{"formula": "Fe3Ni4Sb4", "sg": "P-43m", "xc": "r2SCAN", "ΔE_f [eV atom⁻¹]": -0.1}
{"formula": "VO(SO₄)", "sg": "Cc, no. 9", "xc": "r2SCAN+U+rVV10", "remark": "the magnetic order is undecided", "site magnetic moment (max.) [Bohr magnetons]": 0.80, "magnetization [T]": 0.15, "energy gain of the FM state over the most stable alternative spin configuration [meV per magnetic atom]": 0.0}